DFT results

formula & system & functional & remark & result \\
\hline
BP (space group F-43m) doped with 6.7×10²⁰ cm⁻³ Ge occupying 1.56% of the B sublattice & periodic dopants in charge state q = 0, undoped lattice parameters from r2SCAN, w/o SOC & TASK on r²SCAN geometries & the same calculation in HSE06 missed its lab check & calculated carrier-induced bandgap shift at matched electron density (undoped host, uniform neutralising background) -0.010 eV; Drude effective mass of the pure host with as many conduction electrons on a homogeneous positive background 0.352 m0; intraband plasma frequency of the pure host at equal electron doping with a homogeneous neutralizing background 1.62 eV \\
Si3Ge (P-4m2) with Bi on 3.12% of the Ge sites (3.8×10²⁰ cm⁻³) & ordered alloy, periodic array of neutral dopants, at the undoped r2SCAN lattice, no spin-orbit coupling & LAK on r²SCAN geometries & the same calculation in HSE06 missed its lab check & calculated carrier-induced bandgap shift at matched electron density (undoped host, uniform neutralising background) 0.003 eV \\
ZnSe (F-43m) with Al on 3.12% of the Zn sites (6.9×10²⁰ cm⁻³) & periodic array of neutral dopants, at the undoped r2SCAN lattice, no spin-orbit coupling & TASK on r²SCAN geometries & the same calculation in HSE06 missed its lab check & calculated carrier-induced bandgap shift at matched electron density (undoped host, uniform neutralising background) -0.043 eV \\
Te-substituted GaAlAs2 (P-4m2, 6.25% of the As sublattice, dopant concentration 1.4×10²¹ cm⁻³) & chemically ordered alloy, periodic neutral impurities, r2SCAN lattice of the undoped host, spin-orbit coupling neglected & TASK on r²SCAN geometries & the same calculation in HSE06 missed its lab check & calculated carrier-induced bandgap shift at matched electron density (undoped host, uniform neutralising background) -0.034 eV \\
R3m-phase InGaZnO4 doped on the Ga site at Ta/(Ta + Ga) = 11.1 at.% (1.4×10²¹ Ta atoms/cm³) & ordered uncharged dopants of point symmetry m, crystal with separate gallium and zinc layers, r2SCAN-optimized lattice of the undoped material, spin-orbit effects ignored & r2SCAN meta-GGA & the same calculation in HSE06 missed its lab check; another form is close in energy, and other methods may prefer it & calculated carrier-induced bandgap shift at matched electron density (undoped host, uniform neutralising background) -0.001 eV; increase in the optical gap ΔEg,opt (undoped host, equal electron density in jellium) 1.893 eV; Drude effective mass of the pure host with as many conduction electrons on a homogeneous positive background 0.633 m0; intraband plasma frequency of the pure host at equal electron doping with a homogeneous neutralizing background 2.44 eV \\
GaP (space group F-43m) doped with 7.7×10²⁰ cm⁻³ Ge occupying 3.12% of the P sublattice & periodic dopants in charge state q = 0, undoped lattice parameters from r2SCAN, w/o SOC & r2SCAN meta-GGA & the same calculation in HSE06 missed its lab check & calculated carrier-induced bandgap shift at matched hole density (undoped host, uniform neutralising background) 0.024 eV; Drude effective mass of the pure host with as many valence-band holes on a homogeneous negative background 0.458 m0; unscreened ħω_p (undoped host, same hole concentration in jellium) 1.52 eV \\
cubic ZnS (F-43m) with Br/(Br+S) = 1.56% (4.0×10²⁰ cm⁻³) & periodic dopants in charge state q = 0, undoped lattice parameters from r2SCAN, w/o SOC & r2SCAN meta-GGA & the same calculation in HSE06 missed its lab check & calculated carrier-induced bandgap shift at matched electron density (undoped host, uniform neutralising background) -0.009 eV; increase in the optical gap ΔEg,opt (undoped host, equal electron density in jellium) 0.786 eV; Drude effective mass of the pure host with as many conduction electrons on a homogeneous positive background 0.359 m0; intraband plasma frequency of the pure host at equal electron doping with a homogeneous neutralizing background 1.24 eV \\
InGaZnO4 (R3m) with Sn on 6.25% of the Zn sites (7.7×10²⁰ cm⁻³) & crystal with Ga and Zn in separate layers, periodic array of neutral dopants, at the undoped r2SCAN lattice, no spin-orbit coupling & LAK on r²SCAN geometries & the same calculation in HSE06 missed its lab check & calculated carrier-induced bandgap shift at matched electron density (undoped host, uniform neutralising background) 0.020 eV; increase in the optical gap ΔEg,opt (undoped host, equal electron density in jellium) 1.433 eV; Drude effective mass of the pure host with as many conduction electrons on a homogeneous positive background 0.496 m0; intraband plasma frequency of the pure host at equal electron doping with a homogeneous neutralizing background 2.06 eV \\